Computed values

Within r²SCAN, orthorhombic Mo3B [#63] is found to have a ρ (I ∥ a) at 300 K of 59 μΩ cm, a resistivity ρb at T = 300 K of 52 μΩ cm and a resistivity parallel to c at 300 K of 37 μΩ cm. Within r²SCAN, tetragonal CaGe3 [#139] is found to have a ρ (I ∥ a) at 300 K of 43 μΩ cm and a resistivity parallel to c at 300 K of 96 μΩ cm. tetragonal Ba2Ga7Sn [#115] was studied in r²SCAN, where its ρ (I ∥ a) at 300 K equals 13 μΩ cm and its resistivity parallel to c at 300 K equals 86 μΩ cm. Within PBEsol + spin-orbit coupling, tetragonal Ba2TaO4 [#139] is found to have a ρ (I ∥ a) at 300 K of 29 μΩ cm and a resistivity parallel to c at 300 K of 74 μΩ cm. Within PBEsol, YMnSi [Pnma] is found to have a ρ (I ∥ a) at 300 K of 220 μΩ cm, a resistivity ρb at T = 300 K of 160 μΩ cm and a resistivity parallel to c at 300 K of 140 μΩ cm. anti-NiAs-type rhodium monoboride was studied in r²SCAN, where its ρ (I ∥ a) at 300 K equals 8.7 μΩ cm and its resistivity parallel to c at 300 K equals 5.8 μΩ cm. hexagonal ErPdIn [#189] was studied in r²SCAN, where its ρ (I ∥ a) at 300 K equals 74 μΩ cm and its resistivity parallel to c at 300 K equals 28 μΩ cm. Within r²SCAN, Ta3B4 [Immm] is found to have a ρ (I ∥ a) at 300 K of 7.9 μΩ cm, a resistivity ρb at T = 300 K of 10 μΩ cm and a resistivity parallel to c at 300 K of 12 μΩ cm. SrPdIn2 [Cmcm] was studied in r²SCAN, where its ρ (I ∥ a) at 300 K equals 23 μΩ cm, its resistivity ρb at T = 300 K equals 28 μΩ cm and its resistivity parallel to c at 300 K equals 16 μΩ cm. hexagonal titanium(II) oxide (TiO) [#189] was studied in r²SCAN, where its ρ (I ∥ a) at 300 K equals 24 μΩ cm and its resistivity parallel to c at 300 K equals 27 μΩ cm. When TiO (NaCl type, Fm-3m) is measured, the resistivity is 300 μΩ cm (300 K). When TiO (phase not stated) is measured, the resistivity is 300 μΩ cm (approximate value, composition within wide homogeneity range). Within r²SCAN, tetragonal ZrRhIn5 [#123] is found to have a ρ (I ∥ a) at 300 K of 17 μΩ cm and a resistivity parallel to c at 300 K of 34 μΩ cm. YRh4Ge6 [I-42m] was studied in r²SCAN, where its ρ (I ∥ a) at 300 K equals 46 μΩ cm and its resistivity parallel to c at 300 K equals 370 μΩ cm. Mg3PtAu2 [P4/mmm] was studied in PBEsol + spin-orbit coupling, where its ρ (I ∥ a) at 300 K equals 8.1 μΩ cm and its resistivity parallel to c at 300 K equals 9.8 μΩ cm. Within r²SCAN, ZrIrSi [Pnma] is found to have a ρ (I ∥ a) at 300 K of 130 μΩ cm, a resistivity ρb at T = 300 K of 100 μΩ cm and a resistivity parallel to c at 300 K of 75 μΩ cm. tetragonal Rh2MnSb was studied in PBEsol, where its ρ (I ∥ a) at 300 K equals 21 μΩ cm and its resistivity parallel to c at 300 K equals 8.9 μΩ cm. Within r²SCAN, orthorhombic Sr3In5 [#63] is found to have a ρ (I ∥ a) at 300 K of 24 μΩ cm, a resistivity ρb at T = 300 K of 86 μΩ cm and a resistivity parallel to c at 300 K of 60 μΩ cm.